Simulation summary

At the DFT-HSE06 level, Sn substituting for Mg in SrMgIn$_{2}$Al (No. 119) (on 1 of 5 sublattice sites) shows an energy of substitution of 0.5 eV. At the MACE-MPA-0 (machine-learned potential) level, N substituting for O (site 3 of 3) in Lu$_{2}$Ge$_{2}$O$_{7}$ (No. 12) (on 1 of 21 sublattice sites) shows an energy of substitution of 4.7 eV. At the DFT (LDA) level, Pb substituting for Ga (site 1 of 2) in InGa2Al2Sb5 (Cm) (1 in 6) (remark: doubtful: it includes the strain energy of another functional's geometry) shows an energy of substitution of 1.0 eV. At the DFT-PBEsol level, In substituting for Ga (site 1 of 3) in Ga3Al3AsSb5 (Pm) (1 in 6) shows an energy of substitution of 0.1 eV. According to DFT-PBEsol, Ba substituting for Sr in Sr$_{6}$TiO$_{8}$ (No. 225) (on 1 of 12 sublattice sites) has an energy of substitution of 0.7 eV. At the DFT-HSE06 level, W substituting for Pt (11-fold site) in Pt$_{2}$Ge (No. 157) (on 1 of 18 sublattice sites) (remark: doubtful: it includes the strain energy of another functional's geometry) shows an energy of substitution of 2.9 eV. According to DFT-HSE06, Li substituting for Nb (7-fold site) in Nb$_{5}$Se$_{4}$ (No. 87) (on 1 of 15 sublattice sites) has an energy of substitution of -0.7 eV. At the DFT-r2SCAN level, Si substituting for Ga in TiCoPtGa (R3m) (1 in 8) shows an energy of substitution of 0.2 eV. At the DFT-PBEsol level, Si substituting for Ga (site 1 of 3) in Ga$_{3}$AlN$_{3}$P (No. 6) (on 1 of 12 sublattice sites) shows an energy of substitution of 0.3 eV. At the DFT-r2SCAN level, Co substituting for Mn (site 2 of 2) in α-MnMoO$_{4}$ (on 1 of 4 sublattice sites) (remark: not the ground state) shows an energy of substitution of 2.0 eV. At the DFT-HSE06 level, Hf substituting for Ta (site 2 of 3) in TiTa$_{3}$Mo$_{4}$ (No. 123) (on 1 of 12 sublattice sites) shows an energy of substitution of 0.9 eV. At the DFT-HSE06 level, Pd substituting for Co in Heusler HfCo2Sn (Fm-3m) (1 in 16) (remark: doubtful: it includes the strain energy of another functional's geometry) shows an energy of substitution of -1.1 eV.